Computed values

formula & space group & method & real relative permittivity (n² − k²) at 633 nm & imaginary permittivity ε″ at 633 nm \\
\hline
Y$_{2}$Ru$_{2}$Zn$_{2}$C & C2/m, #12 & DFT (r2SCAN) & 3.8 & 20 \\
Ta$_{2}$VGa$_{2}$ & P4/mbm, #127 & DFT (r2SCAN) & 4.7 & 19 \\
Ca$_{2}$Ni$_{2}$Zn & C2/c, #15 & DFT (r2SCAN) & -6.6 & 19 \\
La$_{2}$AgIn & P4/mmm, #123 & DFT (r2SCAN) & -4.7 & 19 \\
Ba$_{2}$Ag$_{3}$SnSb$_{4}$ & P-4m2, #115 & r2SCAN+rVV10 & 7.4 & 16 \\
Sc$_{4}$Cu$_{3}$In & R-3m, #166 & DFT (r2SCAN) & 0.95 & 11 \\
Sc$_{2}$PdGa & P4/mmm, #123 & DFT (r2SCAN) & -0.92 & 12 \\
Pd3Pt2Au3 & Immm & DFT (r2SCAN) & -13 & 18 \\
Sc$_{2}$MgAl & P4/mmm, #123 & DFT (r2SCAN) & -1.9 & 24 \\
ordered Hf$_{0.5}$Zr$_{1.5}$S$_{3}$ & C2/m, #12 & DFT (r2SCAN) & -1.9 & 6.2 \\
In$_{8}$Se & I4/mmm, #139 & DFT (r2SCAN) & -30 & 26 \\
ScMgNi$_{2}$ & P4/mmm, #123 & DFT (r2SCAN) & -4.3 & 9.6 \\
BaAu$_{3}$Ga$_{2}$ & Cmcm, #63 & DFT (r2SCAN) & -3.4 & 20 \\
MgIn$_{2}$As$_{2}$ & P6$_{3}$/mmc, #194 & DFT (r2SCAN) & 20 & 7.4 \\
Sr$_{3}$Pd$_{2}$Au & Cmmm, #65 & DFT (r2SCAN) & -5.1 & 15 \\
Co3Ge & Pm-3m & DFT (r2SCAN) & -4.9 & 18 \\
Ca$_{2}$ScRh$_{5}$Si$_{2}$ & P4/mbm, #127 & DFT (r2SCAN) & -2.1 & 14 \\
Zr$_{2}$NbIn & P4/mmm, #123 & DFT (r2SCAN) & 5.5 & 17 \\
ScSn$_{2}$ & Cmmm, #65 & DFT (r2SCAN) & -1.9 & 27 \\
Pt$_{5}$Zn$_{2}$Si & Pbam, #55 & DFT (r2SCAN) & -10 & 23 \\
Y$_{3}$Rh$_{9}$Sn$_{3}$P$_{2}$ & P-62m, #189 & DFT (r2SCAN) & 1.4 & 19 \\
CsCl-type HfCo & - & DFT (r2SCAN) & 9.7 & 13 \\
Mo$_{3}$PtB$_{3}$ & Cmcm, #63 & DFT (r2SCAN) & 2.0 & 32 \\
Ca$_{2}$Rh$_{2}$Al$_{3}$ & C2/m, #12 & DFT (r2SCAN) & -3.4 & 9.3 \\
LaAg$_{8}$In$_{3}$ & P3m1, #156 & DFT (r2SCAN) & -19 & 18 \\
Au$_{7}$GaGe$_{2}$ & Cmmm, #65 & DFT (r2SCAN) & -8.0 & 24 \\
CoNi2AgN & P4/mmm & DFT (r2SCAN) & -0.28 & 15 \\
Co3As & Cmcm & DFT (r2SCAN) & -7.4 & 23 \\
BiPtS & P2$_{1}$3, #198 & DFT (r2SCAN) & 5.6 & 18 \\
Sr$_{2}$Ag$_{3}$AuIn$_{4}$ & P-4m2, #115 & DFT (r2SCAN) & -15 & 12 \\
Mg$_{4}$Rh$_{3}$Ag & R-3m, #166 & DFT (r2SCAN) & -8.0 & 17 \\
ScZr$_{2}$Co$_{3}$ & P4/mmm, #123 & DFT (r2SCAN) & 11 & 16 \\